Crystal; Space group; System; Theory; Quadrupole coupling eQVzz/h of ⁶⁹Ga [MHz]; Field-gradient asymmetry η; Net spin on the atom (in its Voronoi cell) [electrons]; Net s spin on the atom (in its PAW sphere) [electrons]; Net p spin on the atom (in its PAW sphere) [electrons]; Net d spin on the atom (in its PAW sphere) [electrons]
wurtzite GaN; P63mc; Au on Ga's site, charge +1, spin 3/2, about C3v symmetry, nucleus: Ga with 4 N at 1.93 to 1.95 Å, 3.24 Å from the atom with the most spin, mean of 6 alike; HSE06; 10.3; 0.45; 0.002; -0.003; -0.004; 0.008